Simulation summary

1. alpha-alumina, Ir_i defect, charge 0, spin 1/2, about C1 symmetry, nucleus: Ir with 5 O at 2.01 to 2.48 Å and 1 Al at 2.18 Å, part of the defect and with the most spin: r²SCAN on HSE06 geometries (remark: transition-metal guests' couplings missed their lab check; this charge is never the stable one; the orbital term is left out, and may be large; the isotropic part lacks core polarization; in a test radical the isotropic part was over 25% off the all-electron value) axial ¹⁹³Ir hyperfine coupling b (A∥ = a + 2b) -22.5 MHz